Q: What does PET-OMAD-S (machine-learned potential) give for Sr2N in R-3m?
A: The ΔE_f is -0.64 eV per atom.

Q: What does DFT-PBEsol give for AlWCAs in P3m1?
A: The ΔE_f is 0.36 eV per atom.

Task: estimate the DFT-PBE result for Sc2Ni2SnSe in R3m (remark: doubtful: it includes the strain energy of another functional's geometry).
Answer: ΔE_f -0.74 eV per atom

Q: What does WC give for VWN in P4/nmm?
A: The ΔE_f is -0.46 eV per atom.